Calculated properties

Crystal, Symmetry, Functional, Remark, Top optical phonon [cm⁻¹]
FeCoNi, "Pmm2, #25", EAM (force field), without LO-TO splitting, 306